First-principles data

Compound; Space group; Method; Mean distance between the sodium site and the 8 closest atoms [Å]
NaTiSe2; C2/c; r²SCAN; 3.160
Na4In4Po3Te; Cm, #8; r²SCAN; 3.446
NaBi2S3F; P21/m; PBEsol; 3.018